Computed values

We ran DD-r²SCAN on Li on Ga's site next to Zn on Ga's site in wurtzite GaN (P63mc) (net spin 1 μB at charge -2 and 0 μB at charge -3) (remark: the pair isn't bound at some charges) and found that its mass-weighted atomic displacement between the relaxed -2 and -3 charge states is 1.79 amu^½ Å and its largest atom displacement on changing charge state, -2/-3 is 0.16 Å.
We ran HSE06 on vanadium (V, which isn't a vacancy) on Si's site next to a vacancy of C in 4H-SiC (P63mc) (on the hexagonal site of C and the hexagonal site of Si, net spin 1 μB at charge 0 and 0 μB at charge -1) (remark: the spin is unsure) and found that its mass-weighted atomic displacement between the relaxed 0 and -1 charge states is 1.62 amu^½ Å and its largest atom displacement on changing charge state, 0/-1 is 0.13 Å.
When the point defect Be_Al in α-aluminum(III) oxide (N↑ − N↓ equivalent to 2 μB at q = +1 and 1 μB at q = 0) is calculated with HISS, the mass-weighted atomic displacement between the relaxed +1 and 0 charge states is 1.60 amu^½ Å and the largest atom displacement on changing charge state, +1/0 is 0.16 Å.
We ran DD-r²SCAN on a nearest-neighbor F_O–V_Ga pair in beta-gallium sesquioxide (with the Ga site 4-coordinated by O (⟨d⟩ = 1.84 Å) and the O site 3-coordinated by Ga (⟨d⟩ = 1.91 Å), net spin moment 2 μ_B at q = 0, 1 μ_B at q = -1) and found that its mass-weighted atomic displacement between the relaxed 0 and -1 charge states is 2.62 amu^½ Å and its largest atom displacement on changing charge state, 0/-1 is 0.23 Å.
When Si on C's site next to a vacancy of C in C (Fd-3m) (net spin 1 μB at charge +1 and 2 μB at charge 0) is calculated with r2SCAN (remark: one charge would lose its carrier to a band), the mass-weighted atomic displacement between the relaxed +1 and 0 charge states is 0.13 amu^½ Å and the largest atom displacement on changing charge state, +1/0 is 0.01 Å.
When a nearest-neighbor Hf_Si–O_i pair in β-trisilicon tetranitride (P6_3/m) (μ_tot(q = -1) = 1 μB, μ_tot(q = -2) = 0 μB, q = -2 in a metastable atomic configuration) is calculated with HISS (remark: one charge is never the lowest (negative U)), the mass-weighted atomic displacement between the relaxed -1 and -2 charge states is 2.93 amu^½ Å and the largest atom displacement on changing charge state, -1/-2 is 0.28 Å.